Simulation summary

Calculations on SiH₃N(CH₃)₂* → SiH₂N(CH₃)₂* + H* on the Si-terminated MnP-type RhSi(011) surface (b < a < c setting) with 12.6 Si nm⁻² preadsorbed (1.58 nm² cell) with harmonic transition-state theory on RPBE//rev-vdW-DF2 (remark: the search may have missed a lower arrangement of the layer; may be too fast, as any rise to the separated fragments isn't counted; the reactant is unbound in this method, so this means little) yield a log10 of the forward rate constant in s⁻¹ at 200 °C of 7.6, a log10 of the forward rate constant in s⁻¹ at 300 °C of 8.3 and a log10 of the forward rate constant in s⁻¹ at 400 °C of 8.9.
With HISS, we obtain for Cd_Si in silicon (net spin 3 μB at charge +1 and 2 μB at charge 0) (remark: the spin is unsure; this method missed its lab check) a (+1/0) CTL above the VBM of 0.32 eV and a (+1/0) CTL below the CBM of 1.10 eV.
Calculations on ZnO:Ce (P6₃mc) with [Ce] = 8.8×10²⁰ cm⁻³ (2.08% of Zn sites) (periodic array of neutral dopants, at the undoped r2SCAN lattice, site symmetry m, no spin-orbit coupling) with TASK on r²SCAN geometries (remark: the same calculation in HSE06 missed its lab check; another form is close in energy, and other methods may prefer it; the relaxation didn't fully converge) yield a conductivity effective mass along c (pristine host, rigid-band model, same electron density) of 0.420 m0 and a m_opt,⊥c (undoped host, RBA, matched electron concentration) of 0.439 m0.
Calculations on the Cᵢ–Cᵢ pair in 4H-silicon carbide (net spin 1 μB at charge +1 and 0 μB at charge 0) with HSE06 hybrid DFT yield a (+1/0) CTL above the VBM of 0.73 eV and a (+1/0) CTL below the CBM of 2.41 eV.
With HSE06 hybrid DFT, we obtain for Na on Al's site in Ga3AlP4 (space group P-43m) (an ordered alloy) (remark: this charge state isn't settled) a shortest Na–Ga bond length, q = +4 of 2.52 Å, a magnitude of the Na displacement from its lattice site for defect charge +4 of 2.44 Å, a shortest Na–P bond length, q = 0 of 2.61 Å, a magnitude of the Na displacement from its lattice site for defect charge 0 of 0.34 Å, a shortest Na–P bond length, q = -1 of 2.57 Å and a magnitude of the Na displacement from its lattice site for defect charge -1 of 0.24 Å.
With r²SCAN+rVV10, we obtain for the band of the Ru-C stretch of CH2 bonded to C and Ru (mixed with the skeletal bend at C bonded to three C and Ru; 2 modes per cell) at the reacting site after the step O-H* + Ru(EtCp)(dmpd) → O-Ru(dmpd)* + EtCpH (dmpd = 2,4-dimethylpentadienyl) on α-cristobalite SiO₂(101) surface with 4.9 single silanol groups per nm² (1.6 nm² cell) (remark: the product may have lower forms) an average interatomic distance in the bonds that stretch of 2.100 Å, a longitudinal Cartesian force constant between the bonded atoms of 7.6 eV/Å² and a contribution of the assigned motion to the band of 44 %.
Calculations on a freestanding 0.98-nm-thick (100)-oriented thin film of triniobium aluminide (space group No. 223) (7 atomic layers, both faces Al/Nb-terminated, 300 K, current along the less conductive in-plane <100> axis) with PBEsol on rescaled r²SCAN geometries (remark: not checked against measurements; functionals differ widely on its moments) yield a G_ball/W (ΔEF = -0.2 eV) of 5.57 G₀/nm, a G_ball/W (ΔEF = -0.1 eV) of 6.05 G₀/nm, a G_ball/W (ΔEF = +0.1 eV) of 4.93 G₀/nm and a G_ball/W (ΔEF = +0.2 eV) of 5.02 G₀/nm.
Calculations on a surface O atom (bonded to H and Zr; accepting an H bond from O; 0.8 Å above the adsorbate-free surface's top heavy atom) beside intact adsorbed BuOH on hydroxylated (-111) surface of monoclinic ZrO₂ with 4.5 bridging OH groups per nm² (coverage 0.75 per nm²) with r²SCAN+rVV10 (remark: a bond of the surface opens) yield a r(O-H) of 0.96 Å, a r(O-Zr) of 2.13 Å and a H···A hydrogen-bond length (accepted from O) of 1.45 Å.